First-principles data

Calculations on K$_{3}$Ag$_{3}$Sb$_{2}$ (#166) with DFT (PBEsol) yield an electron effective mass of 0.24 electron masses.

With LDA+U, we obtain for ZnCrO4 (P2/c) an electron effective mass of 1.04 electron masses.

With mBJ, we obtain for CaLaNS (#160) an electron effective mass of 0.77 electron masses.

With r2SCAN meta-GGA, we obtain for SrCa2Te2Se (C2/m) (remark: doubtful) an electron effective mass of 0.37 electron masses.